Within RPBE//rev-vdW-DF2, CH2OH adsorbed on Si-terminated C49-TiSi2(021) (axes a < c < b) (remark: the same calculation in rev-vdW-DF2 missed its lab check) is found to have a reaction energy to form it from the gases CH₄, H₂O and H₂ of 1.26 eV.
Interstitial Ti in diamond cubic Si (Fd-3m) (charge +2, spin 1, about C3v symmetry, nucleus: Si with 4 Si at 2.35 to 2.36 Å, 5.95 Å from the atom with the most spin, mean of 3 alike) was studied in DD-PBE0 on HSE06 geometries (remark: the isotropic part lacks core polarization), where its isotropic hyperfine interaction with the ²⁹Si nucleus equals -4.28 MHz and its ²⁹Si dipolar hyperfine coupling T (A∥ = a_iso + 2T) equals -0.25 MHz.